DFT results

Formula, Case, Functional, "net atomic charge of Ar from Bader analysis, defect charge state 0 [e]"
rutile magnesium difluoride, Arᵢ, r²SCAN, -0.05